Simulation summary

Formula & System & Method & Remark & Result \\
\hline
H-terminated Ge(100)-(2×1) (one H per dimer atom) & etch step (*Ge)GeF3 + HF(g) → *GeH + GeF4(g) (HF breaking the last Ge-Ge back bond; once the site has reacted with 2 HF), 1.28 nm² cell & RPBE//r²SCAN+rVV10 & not checked against measurements & reactant adsorption energy (negative if bound) -0.12 eV \\
H-terminated Si(001)-(2×1) apart from the reaction site, with one subsurface Ge atom directly below the reaction site & reaction SiHCl3(g) → SiHCl2* + Cl* (dissociative adsorption) at the two atoms of one dimer (bare Si and bare Si), 2.36 nm² cell & rev-vdW-DF2//r²SCAN+rVV10 & not checked against measurements & adsorption energy before reaction (negative if bound) -0.35 eV; reaction energy with the separated reactants as the zero of energy, to the product -2.26 eV \\